First-principles data

With r2SCAN-D4/SMD//B3LYP-D4, we obtain for the aqueous cleavage of the Si-N bond of SiF3-NHSi(CH3)3 (a cluster model of SiCN) by HF2⁻ (3 further explicit waters, etchant at 1 mol/L, associative path) (remark: this method missed its lab check) a G(reactant complex) − G(separated reactants) at 25 °C of 25.7 kJ mol⁻¹, a ΔG(INT1, adduct) at 25 °C relative to separated reactants of -15.9 kJ mol⁻¹, a Gibbs energy ΔG at 25 °C of transition state 2 (2 hydrogen transfers) referenced to infinitely separated reactants of -6.3 kJ mol⁻¹, a free energy of intermediate 2 (an adduct) with respect to the isolated reactants at 25 °C of -20.6 kJ mol⁻¹, a ΔG(TS3, Si–O formation) vs. separated reactants at 25 °C of -17.2 kJ mol⁻¹ and a Gibbs energy of the third reaction intermediate (adduct) minus the summed Gibbs energies of the individual reactants at 25 °C of -52.3 kJ mol⁻¹.
Calculations on HfO2:(Ba,Nb) in the polar Pca2₁ phase, on 3.12% and 6.25% of cation sites respectively (σ = 0, one Hf29Nb2BaO64 SQS supercell, coherent polarization reversal with polar/spacer layer exchange) with r2SCAN+rVV10 (remark: not checked against measurements) yield a total energy change on polarization reversal with the dopant configuration frozen of -1.1 meV per formula unit and a switched charge density along c divided by two (P_s) of 54.1 μC/cm2.
Calculations on C-doped BP (F-43m, 3.12% of B sites substituted, 1.3×10²¹ cm⁻³) (non-SOC calculation, ordered array of neutral impurities, host at its undoped r2SCAN lattice constants) with LAK on r2SCAN geometries (remark: not checked against measurements) yield a number of delocalised electrons contributed per dopant of 1.
Calculations on ZrO2:(La,Mo) in the polar Pca2₁ phase, on 12.5% and 6.25% of cation sites respectively (fully relaxed, single Zr26La4Mo2O64 SQS) with r2SCAN+rVV10 (remark: not checked against measurements) yield a computed electronic band gap (counting any defect levels) of 2.23 eV.
Calculations on the P_{Ge}–Al_{Ge} center in diamond-cubic Ge [Fd-3m, no. 227] (at the experimental lattice parameters, charge state 0, C_3v symmetry) with r2SCAN meta-GGA yield a mean bond length d_P–Ge from the defect P to its 3 nearest Ge atoms (64-atom host supercell, 1×1×1 k-mesh) of 2.408 Å, a bond length r(Al–P) at the defect centre (64-site cell, one-point Brillouin-zone sampling) of 2.414 Å and a total spin moment m_spin of 0 μ_B.
With HSE06 hybrid DFT, we obtain for a single As vacancy near where Al2O3 meets the In-terminated (001) face of InAs (8.2 Å into the InAs from interface 2, the lower cation-terminated (001) face of InAs against Al2O3, at a site bonded to 4 In) (remark: one site in one model) a total spin magnetic moment (q = -1) of 0.00 μ_B and a nearest In–In spacing across the vacancy for q = -1 of 3.07 Å.
Calculations on an In atom (bonded to 5 O at 2.03 to 2.15 Å; 2.8 Å from the defect's centre; 4.7 Å into the amorphous InGaZnO4 from the interface) at interstitial H (charge +1; 5.8 Å into the amorphous InGaZnO4 from the interface) in a stack of amorphous HfO2 on amorphous InGaZnO4 with HSE06 ΔSCF (remark: atoms' shifts narrowly missed their lab check; one small model of the interface) yield an In 3d core-level shift with respect to the mean binding energy in the interior of a-InGaZnO4 without the defect of 0.61 eV.
Calculations on an ordered monolayer of the sulfonic acid C10H5F17O3S (R-SO3H → RSO3* + H*, R = 1H,1H,2H,2H-perfluorodecyl, H* on a surface anion) on bare hexagonal La2O3(0001) with BEEF-vdW on rev-vdW-DF2 geometries (remark: this kind of calculation missed its lab check; at one density or more, includes a rearrangement of the surface) yield an optimal packing density among 2.49, 2.99 and 3.74 (lowest energy per molecule) of 2.49 molecules/nm².
Calculations on O vacancy close to the Ge(001)/SiO2 interface (at a depth of 4.0 Å in amorphous SiO2 from interface 2, 2-fold coordinated by Si) with HSE06 hybrid DFT (remark: one site in one model; shallow levels aren't counted) yield a stable defect charge state q from VBM to CBM of Ge of 0.00 e.
With rev-vdW-DF2, we obtain for CF/Ir(100) (remark: this method missed its lab check) a formation energy E_f with respect to gaseous CH4, HF and H2 of 0.90 eV.
With r2SCAN+rVV10, we obtain for t-phase HfO2 (space group P42/nmc) with 9.38 cation% La and 9.38 cation% V (fully relaxed, single Hf26La3V3O64 SQS) (remark: the tetragonal cell is distorted, and is tetragonal only on average) a V per cation of 34.11 Å^3.
Calculations on an N atom (bonded to 2 C and Ta, and to Ti of the surface; one of 2 alike) of intact adsorbed Ta(NtBu)(NEt2)3 on pristine (001) facet of C54-type TiSi2 (adsorbed at an areal density of 0.64/nm²) with r2SCAN+rVV10 (remark: the thin slab distorts; the surface is metastable, as it has a lower form; partly dissociated, with a bond stretched by over 18%; at best metastable, as a reacted form is lower; a bond of the surface opens) yield a r(N-C) of 1.49 Å, a r(N-Ta) of 2.40 Å, a nitrogen–titanium bond distance to the surface of 2.09 Å and a z − z(top heavy atom of the adsorbate-free surface) of 2.3 Å.
With ωB97M-V with measured sublimation enthalpies, we obtain for the reaction Pt(CH3)3Cp(g) + 16 N2O(g) → Pt(s) + 8 CO2(g) + 7 H2(g) + 16 N2(g) (remark: this method missed its lab check) an enthalpy of reaction at 298 K of -49.28 eV.
With r2SCAN meta-GGA, we obtain for Be-doped GaP (F-43m, 6.25% of Ga sites substituted, 1.5×10²¹ cm⁻³) (non-SOC calculation, ordered array of neutral impurities, host at its undoped r2SCAN lattice constants) (remark: not checked against measurements) a Fermi velocity relative to that of the undoped band, corrected for supercell zone folding of 0.98, an unfolded spectral weight at the Fermi level of 98 %, a Be contribution to the band at the Fermi level of 1.5 % and a fraction of the band on the replaced host atom prior to doping, at the Fermi surface of 1.8 %.
With r2SCAN meta-GGA, we obtain for the nitrogen-vacancy–hydrogen complex near the interface of SiO2-capped polar GaN (at a depth of 3.9 Å in GaN, measured from interface 1 between its Ga face (0001) and SiO2) (remark: one site in one model; a metastable level in HSE06; the passivant doesn't stay bonded at the defect; the same calculation in HSE06 missed its lab check) a thermodynamic charge-state transition energy (+2/+1) from the valence band top of GaN of 1.72 eV.
With r2SCAN on r2SCAN+rVV10 geometries, we obtain for the 180° domain wall on (010) in polar orthorhombic (Pca21) Hf0.944La0.028Ta0.028O2 (continuous tetragonal order, polar layers lined up across the wall, single disorder realization, 216 sites) (remark: not checked against measurements; a layer may have turned towards the monoclinic phase) a DW energy of 384 mJ/m².
Calculations on InGaZnO4:Sb (R3m, 11.1% substitution on the Zn site, [Sb] = 1.4×10²¹ cm⁻³) (Ga and Zn ordered into separate layers, periodic C_1h impurity centers in the neutral charge state, lattice vectors from r2SCAN before doping, SOC off) with LAK on r2SCAN geometries (remark: not checked against measurements; another form is close in energy, and other methods may prefer it) yield a computed mean position of the Sb s gap level above E_VBM of 1.43 eV, a computed Sb s gap-state band bottom, measured from the valence-band maximum of 1.06 eV, a computed upper edge of the Sb s impurity band in the gap, above the VBM of 1.51 eV, a degree of filling of the Sb s level within the gap of 100 % and a Sb share of the in-gap Sb s level of 30 %.
Calculations on polar orthorhombic (Pca21) HfO2 with Mg on 3.12% of the cation sites, compensating vacancies on 1.56% of the O sites and uncompensated vacancies on 1.56% of the O sites (stress-free, one quasi-random Hf31MgO62 cell) with r2SCAN+rVV10 yield an average effective coordination number of Mg of 5.6, a mean interatomic distance from Mg to its bonded neighbors of 2.106 Å, an average effective coordination number of Hf of 6.6, a mean interatomic distance from Hf to its bonded neighbors of 2.126 Å, an average effective coordination number of O of 3.4 and a mean interatomic distance from O to its bonded neighbors of 2.125 Å.
Calculations on the gas-phase ligand-exchange reaction TaHBr4 + SiH4 → TaH2Br3 + SiH3Br with transition-state theory with Eckart tunneling on PBE0-D3(BJ)//ωB97X-D3(BJ) (remark: not checked against measurements) yield a log10 k_HPL at 100 °C (k in cm³/molecule/s) of -24.5, a log10 k_HPL at 200 °C (k in cm³/molecule/s) of -22.2, a log10 k_HPL at 300 °C (k in cm³/molecule/s) of -20.7 and a log10 k_HPL at 400 °C (k in cm³/molecule/s) of -19.6.
Calculations on a reaction intermediate for the protolytic cleavage W(NH2)3Cl2 + NH3 → W(NH2)4Cl + HCl (gas phase) (doublet, whose only reacting bonds are the old H-N and the new W-N, off the path) with r2SCAN-D4//ωB97X-D3(BJ) (remark: not checked against measurements; strong spin-orbit coupling is left out) yield a ΔH(298 K) relative to separated reactants of 1.4 kJ mol⁻¹.
With PBEsol ΔSCF on r2SCAN+rVV10 geometries, we obtain for an N atom (in N2, which has no bond to the surface; bonded to N; one of 2 alike) of reacted N2O (split into N2 (with no bond to the surface) and O (on Si)) on Si(110) surface with each outermost Si atom capped by one H atom (adsorbed at an areal density of 0.80/nm²) (remark: other products may be lower; less sure, as electrons probably drifted into a level that the hole pulls down; a charge-transfer final state, so the main line may lie higher) a N 1s core-level binding energy (CLBE, from the surface's pre-adsorption vacuum level, aligned to one measured peak) of 405.92 eV.
Calculations on the Ti_{Zr}–C_{O} center in monoclinic ZrO2 (charge +1, spin 1/2, on the O site with 3 Zr at a mean 2.09 Å, about C1 symmetry, nucleus: Ti with 1 C at 1.97 Å and 6 O at 1.98 to 2.28 Å, part of the defect, 1.97 Å from the atom with the most spin) with DD-PBE0 on HSE06 geometries (remark: transition-metal guests' couplings missed their lab check; this charge is never the stable one; much of the isotropic part may be the PAW potential's error; the orbital term is left out, and may be large) yield a ⁴⁷Ti isotropic hyperfine coupling constant of 2.73 MHz.
Calculations on the surface reaction SiH2Cl2* → SiH2Cl* + Cl* on silicon-terminated NiSi2(111) precovered with 1.7 PF3/nm² (1.15 nm² of surface per periodic cell) with harmonic transition-state theory on r2SCAN+rVV10//rev-vdW-DF2 (remark: the same calculation in rev-vdW-DF2 missed its lab check on clean surfaces' barriers; any barrier to entering the layer is left out; only an estimate, as no saddle converged) yield a log10 of the reactive sticking coefficient at 300 °C, neglecting site blocking by the layer of -5.6.
Calculations on Ge-Ge bond cleavage by HF in the germanium cluster model Ge(GeH3)(OH)2-GeH3 in water (direct mechanism with no adduct intermediate, 2 additional explicit waters, etchant concentration 1 mol/L) with ωB97M-V/SMD//B3LYP-D4 (remark: this method missed its lab check) yield a G(reactant complex) − G(separated reactants) at 25 °C of 17.6 kJ mol⁻¹, a ΔG(TS1) relative to reactants at infinite separation, Ge-F forms, Ge-Ge breaks, 2 H transfers, 25 °C of 137.7 kJ mol⁻¹, a relative Gibbs energy ΔG of the intermediate (bond cleaved, incoming group bound to the central atom, 25 °C, separated reactants as zero) of 126.7 kJ mol⁻¹ and a Gibbs free energy of the product complex relative to the separated reactants at 25 °C of -5.1 kJ mol⁻¹.
Calculations on atomic H adsorbed on Ru/Si-terminated CsCl-type RuSi(110) precovered with 8.2 CH3 per nm² (0.97 nm² of surface per periodic cell) with rev-vdW-DF2 (remark: the surface itself rearranges) yield a Bader charge on the adsorbate (net) of -0.15 e, a work function shift upon adsorption of 0.10 eV and a highest harmonic wavenumber of the adsorbate of 1994 cm^-1.
Calculations on the gas-phase ligand exchange HfH2Cl2 + SiH4 → HfH3Cl + SiH3Cl with PBE0-D3(BJ)//ωB97X-D3(BJ) (remark: not checked against measurements; the saddle lies below the separated products) yield an activation enthalpy at 298 K relative to the separated reactants on the singlet surface of 92.7 kJ mol⁻¹.
With rev-vdW-DF2, we obtain for the reaction N2H4* → 2 NH2* on Mo(110) precovered with 6.2 I per nm² (1.12 nm² cell) (remark: this method missed its lab check on clean surfaces' barriers; any barrier to entering the layer is left out; only an estimate, as no saddle converged) a transition-state energy relative to the gas-phase reactant of -0.44 eV.
With r2SCAN+rVV10, we obtain for (In, Ta) co-doped BaTiO3 perovskite (1 In and 1 Ta on Ti sites per 8 f.u.) (most favorable arrangement found, cell and ions relaxed, space group Cm (No. 8), referred to pseudo-cubic axes a ≤ b ≤ c) (remark: not checked against measurements) a unit cell parameter a of 4.024 Å, a cell length b of 4.024 Å, a c lattice parameter of 4.090 Å, a V_cell/Z of 66.24 Å^3, an average cation–anion–cation bond angle between linked octahedra of 173.3 ° and a max. cell-angle deviation from 90° of 0.2 °.
Calculations on an O atom (in C3H6O2; bonded to H and C; donating an H bond to O) of reacted EtCOOH (turned into C4H9O2 (with CH3 from the slab, on Si)) on amorphous SiO2 with 2.1 OSiMe3 and 2.1 OH per nm² (coverage 0.69 per nm²) with r2SCAN ΔSCF on r2SCAN+rVV10 geometries (remark: its lab check passed, but had no case like this; one small patch, and a learned potential made the glass; the surface is metastable, as it has a lower form; other products may be lower) yield an O 1s core-level binding energy (CLBE, from the surface's pre-adsorption vacuum level, aligned to one measured peak) of 537.35 eV, a binding energy offset of the oxygen 1s photoemission peak from the substrate's own peak of -0.23 eV, an initial-state contribution to the substrate-referenced oxygen 1s binding-energy shift of -0.58 eV and a core-hole screening contribution to the O 1s BE shift relative to the substrate signal of 0.35 eV.
With r2SCAN+rVV10//rev-vdW-DF2, we obtain for CCHCHCHCHCC adsorbate on Al/Cu-terminated θ-phase CuAl2(101) (remark: the same calculation in rev-vdW-DF2 missed its lab check) an energy of formation from CH4(g) and H2(g) of 11.22 eV.
With RPBE//r2SCAN+rVV10, we obtain for the reaction O-H* + O-Ga(OH)2* → (O)2Ga(OH)* + H2O (condensation; following O-H* + GaMe3 → O-GaMe2* + CH4 and then O-GaMe2* + H2O → O-GaMe(OH)* + CH4 and then O-GaMe(OH)* + H2O → O-Ga(OH)2* + CH4; the grafted Ga is bonded to one O and one OH of the surface) on hydroxylated α-Al2O3(0001), with 15.3 bridging OH per nm² (1.37 nm² cell) (remark: not checked against measurements; the path ends above the lowest product, and the step's own rise may be far lower) an overall ΔE‡ including the desorption step (greatest rise from any state to any that follows it) of 0.87 eV.
Calculations on a surface O atom (bonded to H and Hf, and to Si of the adsorbate; donating an H bond to F; 0.2 Å above the adsorbate-free surface's top heavy atom) beside reacted SiMe3F (split into C3H9Si (on O) and F (on Hf)) on hydroxylated monoclinic HfO2 (-111) facet with 2.3 terminal OH and 2.3 μ-OH groups per nm² (adsorbed at an areal density of 0.76/nm²) with PBEsol ΔSCF on r2SCAN+rVV10 geometries (remark: its lab check passed, but had no case like this; other products may be lower) yield an O 1s core-level binding energy (CLBE, from the surface's pre-adsorption vacuum level, aligned to one measured peak) of 537.64 eV and a binding energy offset of the oxygen 1s photoemission peak from the substrate's own peak of 2.30 eV.